DFT results

Q: What does HSEsol give for a Ru$_2$WV$_3$(010) slab in Cmmm (6.4 Å film) (remark: doubtful: it includes the strain energy of another functional's geometry)?
A: The surface energy σ is 3.61 J/m2.